NaCl-type thulium antimonide | DFT (r2SCAN) | magnetic moment per atom: 0.85 Bohr magnetons per atom
VSn₂S₆ [P3̄m1, no. 164], +3% [0001] uniaxial strain | rev-vdW-DF2 | magnetic moment per atom: 0.11 Bohr magnetons per atom
AgCrF5 [P21/c] | DFT (r2SCAN) | magnetic moment per atom: 0.29 Bohr magnetons per atom
NbTiO₄ [Pc, no. 7] | DFT (PBEsol) | magnetic moment per atom: 0.14 Bohr magnetons per atom
Fe2Pd3 [I4/mmm] | DFT (PBEsol) | magnetic moment per atom: 1.46 Bohr magnetons per atom
manganese diselenide [Fd3̄m, no. 227], in the MnS₂ lattice | PBE+rVV10L | magnetic moment per atom: 0.88 Bohr magnetons per atom [measured: MnSe2 (P-3m1): saturation moment per atom 1.3 μB (monolayer, film, approximate, MBE-grown on GaSe-seeded GaAs)]
iron palladium [R3̄m, no. 166] | WC | magnetic moment per atom: 1.62 Bohr magnetons per atom [measured: FePd (disordered fcc, Fm-3m): saturation moment per atom 1.5 μB (298 K, atomically disordered)]
WMoCo6 [P-6m2], -0.8% biaxial strain in the (11-20) plane | WC | magnetic moment per atom: 0.13 Bohr magnetons per atom